Ga₄SbBi₃ (R3m, No. 160)
functional: HSE06
D(E) averaged from about 0.2 eV below to about 0.2 eV above EF: 0.021 states/eV per atom

Fe5CoRh2 (I4/mmm)
functional: r²SCAN
D(E) averaged from about 0.2 eV below to about 0.2 eV above EF: 0.270 states/eV per atom
spin polarization around the Fermi energy: -8.04 %
largest local spin magnetic moment μ_spin: 3.203 μ_B

Ta₂W₅ (C2/m, No. 12), ε_biax = +2% in the (001) plane
functional: PBEsol
D(E) averaged from about 0.2 eV below to about 0.2 eV above EF: 0.417 states/eV per atom
strain energy Es: 18.93 meV per atom
average in-plane normal stress (+ tensile, − compressive): 9.227 GPa

Na₂Hg₂CaBi₂ (R3̄m, No. 166), ε_biax = -2% in the (0001) plane
functional: r2SCAN+SOC
D(E) averaged from about 0.2 eV below to about 0.2 eV above EF: 0.335 states/eV per atom

Co₂B₃ (P6₃/mmc, No. 194)
functional: WC
D(E) averaged from about 0.2 eV below to about 0.2 eV above EF: 0.481 states/eV per atom

PdV₂S₂Se₄ (C2/m, No. 12)
functional: r2SCAN+D3(BJ)
D(E) averaged from about 0.2 eV below to about 0.2 eV above EF: 0.259 states/eV per atom

Y₂Ni₂Ga₃ (C2/m, No. 12), strained +4.5% in shear between [010] and [001]
functional: MS-PBEl
D(E) averaged from about 0.2 eV below to about 0.2 eV above EF: 0.687 states/eV per atom

CaCu₂Sn₂ (I4/mmm, No. 139)
functional: PBEsol
D(E) averaged from about 0.2 eV below to about 0.2 eV above EF: 0.332 states/eV per atom
structural energy difference relative to the C2/m form: 53.11 meV per atom

LaNiRuGe₂ (P4/nmm, No. 129), in the LaNiRuSn₂ lattice
functional: vdW-DF
D(E) averaged from about 0.2 eV below to about 0.2 eV above EF: 0.595 states/eV per atom

LaYFe2CSi2 (Cm), +1.2% uniaxial strain along [010]
functional: PBEsol
D(E) averaged from about 0.2 eV below to about 0.2 eV above EF: 0.483 states/eV per atom
strain energy Es: 1.419 meV per atom
σ (uniaxial, tension positive): 2.305 GPa

MgY₂GaO (P4/mmm, No. 123)
functional: HISS
D(E) averaged from about 0.2 eV below to about 0.2 eV above EF: 0.497 states/eV per atom

MnV5Cr2 (I4/mmm)
functional: r2SCAN+rVV10
remark: doubtful: a missing or small moment may come from starting with too little spin, or none
D(E) averaged from about 0.2 eV below to about 0.2 eV above EF: 1.054 states/eV per atom

ZrCuGe2 (P4/nmm)
functional: MS-B86bl
D(E) averaged from about 0.2 eV below to about 0.2 eV above EF: 0.405 states/eV per atom

TiSe₃ (Cmcm, No. 63), in the TiS₃ lattice
functional: LDA
D(E) averaged from about 0.2 eV below to about 0.2 eV above EF: 0.279 states/eV per atom

PdGeSe₄ (P2/m, No. 10)
functional: r2SCAN+D3(BJ)
D(E) averaged from about 0.2 eV below to about 0.2 eV above EF: 0.126 states/eV per atom

Pd₄PtSe (C2/m, No. 12)
functional: WC
D(E) averaged from about 0.2 eV below to about 0.2 eV above EF: 0.767 states/eV per atom

LaLuP2 (R-3m)
functional: PBEsol
D(E) averaged from about 0.2 eV below to about 0.2 eV above EF: 0.133 states/eV per atom

Ru₉Mo (P6̄m2, No. 187)
functional: PBEsol
D(E) averaged from about 0.2 eV below to about 0.2 eV above EF: 0.838 states/eV per atom

VOCl, 2D sheet, biaxial in-plane strain ε = +2.4%
functional: WC
D(E) averaged from about 0.2 eV below to about 0.2 eV above EF: 0.861 states/eV per atom
spin polarization around the Fermi energy: 100 %
largest local spin magnetic moment μ_spin: 1.532 μ_B

Mn2C (Pnnm)
functional: r²SCAN
D(E) averaged from about 0.2 eV below to about 0.2 eV above EF: 0.444 states/eV per atom
spin polarization around the Fermi energy: -13.65 %
largest local spin magnetic moment μ_spin: 2.761 μ_B

hcp Ru (P6₃/mmc, No. 194), -0.75% [112̄0] uniaxial strain
functional: LDA
D(E) averaged from about 0.2 eV below to about 0.2 eV above EF: 0.769 states/eV per atom
mean Fermi velocity ⟨vF⟩: 6.789 10⁵ m/s
strain energy Es: 1.598 meV per atom
σ (uniaxial, tension positive): -4.409 GPa

Y2RePt3Si4 (P-4m2)
functional: LDA
D(E) averaged from about 0.2 eV below to about 0.2 eV above EF: 0.368 states/eV per atom

Ge3Si3C4 (R3m), at 1 GPa
functional: r²SCAN
D(E) averaged from about 0.2 eV below to about 0.2 eV above EF: 0.197 states/eV per atom

Ta₅Se₄ (I4/m, No. 87)
functional: HSE12s
D(E) averaged from about 0.2 eV below to about 0.2 eV above EF: 0.382 states/eV per atom

LaBiS (P4/nmm, No. 129), ε_biax = -2.4% in the (001) plane
functional: PBEsol
remark: doubtful: the k-mesh, or the interpolation on it, may be too coarse
D(E) averaged from about 0.2 eV below to about 0.2 eV above EF: 0.125 states/eV per atom

NiAlPb (F-43m)
functional: rSCAN
D(E) averaged from about 0.2 eV below to about 0.2 eV above EF: 0.342 states/eV per atom
mean Fermi velocity ⟨vF⟩: 9.656 10⁵ m/s

BaScGa₂O₆ (R3̄, No. 148)
functional: r²SCAN
D(E) averaged from about 0.2 eV below to about 0.2 eV above EF: 1.297 states/eV per atom

LiOsSb₂O₆ (R3, No. 146), in the LiOsBi₂O₆ lattice
functional: AM05
D(E) averaged from about 0.2 eV below to about 0.2 eV above EF: 0.538 states/eV per atom

ScBiO2 (R-3m), on the lattice of LuBiO2
functional: SCAN
D(E) averaged from about 0.2 eV below to about 0.2 eV above EF: 0.110 states/eV per atom

Ge₃SnC₄ (Pm, No. 6)
functional: HSE06
D(E) averaged from about 0.2 eV below to about 0.2 eV above EF: 0.175 states/eV per atom

Nb₃GaN (Cmcm, No. 63), ε_biax = +1.6% in the (001) plane
functional: optB88-vdW
D(E) averaged from about 0.2 eV below to about 0.2 eV above EF: 0.487 states/eV per atom

CrPd3 (I4/mmm), at 2.5 GPa
functional: PBEsol
D(E) averaged from about 0.2 eV below to about 0.2 eV above EF: 1.280 states/eV per atom
spin polarization around the Fermi energy: 54.97 %
largest local spin magnetic moment μ_spin: 2.607 μ_B